First-principles data

r2SCAN predicts that Zr4AlB7 [P-6m2] (remark: doubtful: the cell and its end members may not have kept one structure) has a formation energy referenced to the P6/mmm phases of ZrB₂ and ZrAl₂ of 159.1 meV per atom.